Computed values

Crystal  Space group  Functional  Remark  Energy of mixing from C and Ge in the Fd-3m structure [meV/atom]
GeC<sub>7</sub>  P-43m  PBEsol  doubtful: it includes the strain energy of another functional's geometry  726.3
3C-germanium carbide  -  PBE  -  373.2